Computed values

1. single N-for-O substitution in a low-density model of amorphous InGaZnO4 at 4.75 g/cm³, per-site values, averaged: DD-PBE0 (remark: a learned potential made the glass; not checked against measurements, and a related check on crystals missed; the sites that gave a value needn't be typical) reaction energy of filling the O vacancy (negative if favourable) (from ½N2, charge +2 when empty and -1 when filled, Fermi level at the conduction band minimum) -2.30 eV